Computed values

Task: estimate the DFT (PBE) result for a (0001) slab of corundum-type Ti₂O₃ (9.3 Å thick film).
Answer: surface energy 1.5 J/m²

Task: estimate the PET-MAD-S 1.6 (machine-learned potential) result for a (001) slab of cubic TiC (12.9 Å thick film).
Answer: surface energy 2.0 J/m²
As measured, TiC (Fm-3m) has a mean surface energy of 1.19 J/m² (polycrystal).

Task: estimate the DFT (PBE) result for the (10-11) surface of GeSb2Se2Te2 in R-3m (11.0 Å film) (remark: doubtful: it includes the strain energy of another functional's geometry).
Answer: surface energy 0.2 J/m²

Q: What does DFT (PBE) give for a (010) slab of diaspore (HAlO₂) in Pnma, No. 62 (7.1 Å thick film) (remark: doubtful: it includes the strain energy of another functional's geometry)?
A: The surface energy is 1.6 J/m².
Experiment gives HAlO2 (boehmite, Cmcm) a mean surface energy of 0.5 J/m².

Q: What does DFT (PBEsol) give for a (0001) slab of hexagonal ScCd₃ in P6₃/mmc, No. 194 (4.8 Å thick film)?
A: The surface energy is 0.9 J/m².

Q: What does vdW-DF-cx give for the (001) surface of C54 TiGe2 in Fddd (10.9 Å film) (remark: doubtful: it includes the strain energy of another functional's geometry)?
A: The surface energy is 1.9 J/m².

Task: estimate the DFT (PBEsol) result for a (001) slab of orthorhombic Fe₃Ni₂ in Immm, No. 71 (19.7 Å thick film).
Answer: surface energy 2.5 J/m²

Task: estimate the DFT (LDA) result for the (11-20) surface of α-LiGaO2 in R-3m (8.7 Å film).
Answer: surface energy 1.9 J/m²